- Ag3AuSe2(10-10) surface (R32, rhombohedral), d_slab = 6.3 Å: r2SCAN electron affinity (EA) 4.31 eV
- HfNi4Al3 (R-3m, rhombohedral), Zn-on-Al substitution (8-fold site), on 1 of 12 sublattice sites: SOGGA mean density of states in a window of roughly ±0.4 eV centred on EF 0.534 states/eV per atom
- LaYSeS (R3m), (11-20) surface, 4.0 Å film: LDA mean density of states in a window of roughly ±0.2 eV centred on EF 0.933 states/eV per atom
- VMo2TaS8 (P3m1, trigonal), neutral S monovacancy (site 6 of 8), 36 atoms/cell: HSE06+D3(BJ) mean density of states in a window of roughly ±0.4 eV centred on EF 0.126 states/eV per atom, largest atomic spin magnetic moment 1.112 μB
- Mg2GeSiN4 (Pmn21), (110) surface, 8.4 Å film: rev-vdW-DF2 E_vac − E_VBM 4.76 eV
- CaMg6VO8 (P4/mmm), neutral Mg vacancy (site 1 of 3), 32-atom cell: r2SCAN+D3(BJ)-ATM (remark: doubtful: the run may have ended in a false, metastable or unconverged electronic or spin state) calculated largest eigenvalue gap in the neighborhood of the Fermi level 1.147 eV, calculated highest occupied to lowest unoccupied eigenvalue gap 0.000 eV
- In3GaTeSe2S (P2/m, monoclinic): PBEsol+D3(BJ) calculated band gap 0.40 eV
- W3ReS4Se4 (Pmm2, orthorhombic): r2SCAN mean density of states in a window of roughly ±0.4 eV centred on EF 0.186 states/eV per atom, spin polarisation in the vicinity of the Fermi level 11.75 %, largest atomic spin magnetic moment 0.368 μB
- Cs2Al2P2S (C2/m, monoclinic): TM harmonic mean of the directional hole effective masses 0.656 m_e
- Ba7Sr4Ca (P-3m1, trigonal): PET-MAD-S 1.6 (machine-learned potential) (remark: without LO-TO splitting) highest optical phonon frequency at Γ 104 cm⁻¹
- Sr6ZnBi2 (P31m), neutral Sr vacancy (11-fold site), 27-atom cell, from the pure elements: HSE06 (remark: doubtful: it includes the strain energy of another functional's geometry) E_f 0.48 eV
- BaSr5S2Te2Se2 (Pm, monoclinic): PBEsol volume per atom 31.8 A^3/atom
- BaRhCu2(11-20) surface (R-3m, rhombohedral), d_slab = 4.3 Å: HSE06 calculated band gap 0.00 eV
- ordered RuGe0.5Sn0.5 (P4/mmm, tetragonal): PBEsol lowest optical phonon frequency at Γ (imaginary shown as negative) 106.0 cm⁻¹
- La2Pd6B (R-3m, rhombohedral): r2SCAN cell parameter a 5.900 Å, length of lattice vector c 15.65 Å, density 9.787 g/cm3, mean NN distance 2.370 Å, minimum interatomic distance 2.203 Å
- Rb2ZnGe (Cmcm, orthorhombic), neutral Zn-on-Ge antisite defect, 32-atom cell, μi = μi(pure element): r2SCAN E_f 1.69 eV